Simulation summary

According to r²SCAN+rVV10, CsAlSe2 (C2/c) has a hole mass (along c) of 1.0 m_e, a hole mass (normal to the bc plane) of 1.3 m_e and a hole mass (along b) of 32 m_e. At the r2SCAN meta-GGA level, monoclinic CsCuH₂F₈ (C2/m, No. 12) shows a hole mass (along b) of 3.7 m_e and a hole mass (along c) of 13 m_e. At the r²SCAN+rVV10 level, CsLiCu2I4 (I222) shows a hole mass (along b) of 1.3 m_e, a hole mass (along c) of 1.7 m_e and a hole mass (along a) of 3.7 m_e. According to r²SCAN+rVV10, rhombohedral ordered KI₀.₃₇₅Br₀.₁₂₅Cl₀.₅ (R-3m, No. 166) has a hole mass (in the ab plane) of 2.2 m_e. According to r²SCAN+rVV10, triclinic C₁₁H₁₃N₅O₄S (P-1, No. 2) has a hole mass (at 17° from a) of 4.2 m_e and a hole mass (at 2° from b) of 17 m_e. According to r2SCAN meta-GGA, orthorhombic AuScSnSeS₂ (Cmcm, No. 63) has a hole mass (along b) of 0.19 m_e, a hole mass (along a) of 0.47 m_e and a hole mass (along c) of 2.7 m_e. According to r2SCAN meta-GGA, triclinic TlC₄O₂F₂ (P-1, No. 2) has a hole mass (at 4° from [1−10]) of 1.7 m_e, a hole mass (at 12° from the normal to the ab plane) of 8.1 m_e and a hole mass (at 31° from the normal to the bc plane) of 11 m_e. At the r2SCAN meta-GGA level, YMg2MnH8 (P-3m1) shows a hole mass (in the ab plane) of 4.3 m_e and a hole mass (along c) of 1.7 m_e. At the r²SCAN+rVV10 level, Ag(HF2)F2 (Cmcm) shows a hole mass (along c) of 1.6 m_e and a hole mass (along a) of 3.8 m_e. At the r²SCAN+rVV10 level, orthorhombic K₂LiInBi₂ (Ibam, No. 72) shows a hole mass (along a) of 0.31 m_e, a hole mass (along c) of 0.41 m_e and a hole mass (along b) of 35 m_e. According to r²SCAN+rVV10, KCuOsCl6 (C2) has a hole mass (at 5° from a) of 2.2 m_e, a hole mass (along b) of 6.2 m_e and a hole mass (at 5° from the normal to the ab plane) of 23 m_e. At the r²SCAN+rVV10 level, triclinic C₁₀H₁₄O₅ (P-1, No. 2) shows a hole mass (at 17° from [1−10]) of 6.7 m_e, a hole mass (at 17° from the normal to the ab plane) of 15 m_e and a hole mass (at 10° from [110]) of 42 m_e. According to r2SCAN meta-GGA, Cd3TeO6 (P21/c) has a hole mass (at 13° from c) of 3.4 m_e and a hole mass (across that direction) of 3.1 m_e. At the r²SCAN+rVV10 level, triclinic C₁₀H₁₅ClCuN₂O₂S (P-1, No. 2) shows a hole mass (at 22° from [011]) of 31 m_e and a hole mass (at 6° from [01−1]) of 39 m_e. According to r²SCAN+rVV10, TlCuBr5 (C2/c) has a hole mass (at 3° from c) of 0.34 m_e, a hole mass (along b) of 1.4 m_e and a hole mass (at 3° from the normal to the bc plane) of 3.5 m_e. According to r²SCAN+rVV10, monoclinic Rb₂HfCl₄F₂ (C2/m, No. 12) has a hole mass (along b) of 1.8 m_e, a hole mass (at 3° from the normal to the bc plane) of 3.6 m_e and a hole mass (at 3° from c) of 9.2 m_e. At the r2SCAN meta-GGA level, Pb2(OH)2BrCl (Cm) shows a hole mass (along a) of 0.49 m_e, a hole mass (along b) of 3.3 m_e and a hole mass (normal to the ab plane) of 11 m_e. According to r²SCAN+rVV10, Cs3PrPm2S6 (C2/m) has a hole mass (along b) of 0.77 m_e, a hole mass (along a) of 0.79 m_e and a hole mass (normal to the ab plane) of 4.1 m_e. According to r2SCAN meta-GGA, RhAsS (Pmn21) has a hole mass (along a) of 0.40 m_e, a hole mass (along c) of 0.61 m_e and a hole mass (along b) of 0.78 m_e. According to r2SCAN meta-GGA, hexagonal RaTcH₉ (P6₃/mmc, No. 194) has a hole mass (in the ab plane) of 1.6 m_e and a hole mass (along c) of 1.1 m_e. At the r²SCAN+U level, MgV2O2F6 (P1) shows a hole mass (at 9° from [11−1]) of 28 m_e. At the r²SCAN+rVV10 level, CsNpPo2 (P63/mmc) shows a hole mass (in the ab plane) of 0.46 m_e. According to r²SCAN+rVV10, monoclinic Ti(SO₄)₂·2H₂O (P2₁/c, No. 14) has a hole mass (at 17° from the normal to the ab plane) of 3.1 m_e, a hole mass (along b) of 5.3 m_e and a hole mass (at 17° from a) of 17 m_e. At the r²SCAN+U level, rhombohedral Cs₂LiV₃F₁₂ (R-3, No. 148) shows a hole mass (in the ab plane) of 28 m_e.